- CSL Σ=3 asymmetric tilt boundary in fcc Cu, with (331) of one grain facing (5 5 11) of the other and a common [1-10] tilt axis: r2SCAN (remark: this method missed its lab check) specific grain boundary energy 0.337 J/m², excess volume divided by interface area, δV 0.10 Å
- (22-43) twin grain boundary in WC-structured MoP: r2SCAN (remark: not checked against measurements) specific grain boundary energy 1.946 J/m², excess volume divided by interface area, δV 0.28 Å
- the (-221) twin boundary in monoclinic HfO2: HSE06 (remark: not checked against measurements; may depend on the cell's size) interfacial energy of the grain boundary 1.216 J/m²
- the Σ31 (7-32)[11-2] symmetric tilt grain boundary in fcc Ir: PBEsol (remark: the same calculation in r2SCAN missed its lab check) interfacial energy of the grain boundary 1.839 J/m²
- the Σ89 (850)[001] symmetric tilt grain boundary in fcc Rh: r2SCAN (remark: this method missed its lab check) specific grain boundary energy 1.615 J/m², excess volume divided by interface area, δV 0.34 Å
- Σ25(534)[11-2] symmetric tilt GB in bcc Ta: RPBE (remark: the same calculation in r2SCAN missed its lab check) interfacial energy of the grain boundary 1.180 J/m²
- the asymmetric 43.2° grain boundary (5 -8 4)/(-10 -2 1) (Σ35) in bcc W: PBEsol (remark: not checked against measurements) specific grain boundary energy 2.52 J/m²
- Sigma-3 (7 7 -11)/(-5 -5 13)[1-10] asymmetric tilt grain boundary in face-centered cubic Al: PBEsol (remark: the same calculation in r2SCAN missed its lab check) interfacial energy of the grain boundary 0.429 J/m²
- Σ37 (610)[001] symmetric tilt grain boundary in fcc Ag: r2SCAN (remark: this method missed its lab check) specific grain boundary energy 0.528 J/m², excess volume divided by interface area, δV 0.26 Å
- the Σ3 (11-1)/(-1-15)[1-10] asymmetric tilt grain boundary in fluorite NiSi2: PBEsol (remark: not checked against measurements) interfacial energy of the grain boundary 0.544 J/m²
- Σ3 (774)/(558) [1-10] asymmetric tilt GB in bcc Mo: PBEsol (remark: the same calculation in r2SCAN missed its lab check) interfacial energy of the grain boundary 1.936 J/m²
- Σ17 (410)[001] symmetric tilt grain boundary in fluorite CoSi2: PBEsol (remark: not checked against measurements; may include another fault beside the boundary; a lower structure may exist) interfacial energy of the grain boundary 1.146 J/m²